DFT results

crystal; case; theory; remark; result
clean (010)-oriented NiSi surface (Pnma convention, b shorter than a and c); "surface Ni atom (bonded to 4 Si, and to Mg of the adsorbate; level with the adsorbate-free surface's top heavy atom) beside intact adsorbed MgCp2, adsorbed at an areal density of 0.89/nm²"; r2SCAN on r2SCAN+rVV10 geometries; "the thin slab distorts; the surface is metastable, as it has a lower form; partly dissociated, with a bond stretched by over 18%; at best metastable, as a reacted form is lower"; "ground-state QTAIM charge of Ni -0.66 e; Ni Bader charge (core-hole state, incl. hole charge) -0.22 e"
one Ni atom on free-standing monolayer h-BN with a four-atom hole (one B and its three neighbours); where it lands; r2SCAN+rVV10; -; "net Bader charge of Ni -0.07 e; Hirshfeld magnetic moment of Ni 0.00 μB; total spin magnetic moment 0 μB; r_min(Ni–B) 1.90 angstrom"